HSE06 at r2SCAN's lattice run on α-quartz SiO2 in P3_221, magnesium-on-silicon substitution adjacent to a carbon-on-silicon substitution, charge -1, C1 symmetry, local vibrational mode: the 2nd highest of 2 (remark: its lab check passed, but had no case like this) finished: ω_harm = 1392 1/cm
r2SCAN run on low-density a-InGaZnO4 (ρ = 5.24 g/cm³), O atom (bonded to 2 In and 2 Zn; 3.03 Å from the defect) at interstitial H (charge +1; as a hydroxyl; nearest metals Zn at 2.4 Å, Zn at 2.4 Å, In at 2.7 Å, In at 2.7 Å and In at 2.7 Å) (remark: not checked against measurements; a learned potential made the glass; without the cell's charged background, about 0.2 eV higher per unit of positive charge; with the core hole its sign may differ) finished: initial-state ΔBE(O 1s) vs. the O mean in the defect-free film = 0.84 eV, initial-state oxygen 1s core-electron binding energy minus that of the same atom without the defect = 0.30 eV